First-principles data

MACE-MPA-0 (machine-learned potential) gives Na<sub>3</sub>ClBr<sub>2</sub> (P-3m1) a mean atomic volume of 26.2 A^3/atom.
r²SCAN+D3(BJ) predicts that Hf<sub>4</sub>O<sub>2</sub>AsTe (P-6m2) has a mean atomic volume of 16.2 A^3/atom.